{"formula": "La3Te4", "sg": "I-43d, cubic", "case": "(211)-oriented surface, slab: large", "xc": "DFT (r2SCAN)", "adsorption energy of OH by r2SCAN [eV]": -2.33}
{"formula": "Sc2Ni3Ir", "sg": "R-3m, rhombohedral", "xc": "DFT (r2SCAN)", "volume [Å³ per atom]": 14.2}
{"formula": "Rh3S8", "sg": "R-3", "case": "(02-21) surface, slab: large", "xc": "RPBE", "adsorption energy of O by RPBE [eV]": 0.68}
{"formula": "Mg2Rh3Zn", "sg": "Cmmm", "xc": "DFT (r2SCAN)", "density [g/cm³]": 8.24, "energy above competing phases [meV/atom]": 0, "cohesive energy [eV/atom]": 4.00, "states at Fermi level [per eV per atom]": 0.48}